First-principles data

crystal  space group  theory  Reuss bulk modulus K_R at 300 K (r2SCAN) [GPa]  observed
cubic copper(I) arsenide (Cu₃As)  I4̄3d  r²SCAN, Reuss's bound at 300 K  105.5  -
cubic Rb₃KLi₂Fe₂F₁₂  Pn3̄m  r²SCAN, Reuss's bound at 300 K  41.4  -
hexagonal PdTl  P6₃/mmc  r²SCAN, Reuss's bound at 300 K  78.2  -
α-YPS  -  r²SCAN, Reuss's bound at 300 K  128.5  Y2Si2O7 (γ, P21/c): bulk modulus 112 GPa (ceramic)
trigonal CrNiSb₂  P3̄m1  r²SCAN, Reuss's bound at 300 K  84.3  -
tetragonal aluminum orthoarsenate (AlAsO₄)  I4₁md  r²SCAN, Reuss's bound at 300 K  215.4  AlAsO4 (trigonal, P3121): bulk modulus 36 GPa
Ga3Si6P3N16  P1  r²SCAN, Reuss's bound at 300 K  216.1  -
PdGeO4  P2/m  r²SCAN, Reuss's bound at 300 K  214.4  -
rhombohedral Zn₂Sc₂O₅  R3m  r²SCAN, Reuss's bound at 300 K  155.0  -
beta-manganous sulfide  -  r²SCAN, Reuss's bound at 300 K  59.1  MnS (alabandite, Fm-3m): bulk modulus 81 GPa (XRD under pressure)
Cs2HgPdF6  Fm-3m  r²SCAN, Reuss's bound at 300 K  61.7  -
monoclinic Ca₂Si₅N₈  Cc  r²SCAN, Reuss's bound at 300 K  170.1  -
tetragonal Be₆SiO₈  P4̄2m  r²SCAN, Reuss's bound at 300 K  185.8  -
trigonal NaLi₁₁P₄  P3m1  r²SCAN+rVV10, Reuss's bound at 300 K  35.7  -
rhombohedral Eu₂Cu₉In₈  R3̄m  r²SCAN, Reuss's bound at 300 K  78.3  -
cubic Sc₃Au₃Sb₄  I4̄3d  r²SCAN, Reuss's bound at 300 K  85.3  -
rhombohedral MgHf(BO₃)₂  R3̄  r²SCAN, Reuss's bound at 300 K  139.5  -
hexagonal ErGaO₃  -  r²SCAN, Reuss's bound at 300 K  173.8  -
hexagonal GdTa₇O₁₉  P6̄c2  r²SCAN, Reuss's bound at 300 K  198.2  -
orthorhombic gallium antimonate (GaSbO₄)  Cmmm  r²SCAN, Reuss's bound at 300 K  189.1  -
cubic Hf₃TaNi₂  Fd3̄m  r²SCAN, Reuss's bound at 300 K  153.2  -
triclinic Y₇ZrW₄N₁₆  P1̄  r²SCAN, Reuss's bound at 300 K  132.0  -
spinel cadmium aluminum sulfide  -  r²SCAN, Reuss's bound at 300 K  85.4  CdAl2S4 (defect chalcopyrite, I-4): bulk modulus 44.6 GPa (second-order Birch-Murnaghan fit, high-pressure X-ray diffraction)
andalusite (Al₂SiO₅)  -  r²SCAN, Reuss's bound at 300 K  148.0  bulk modulus 162 GPa (andalusite, 300 K)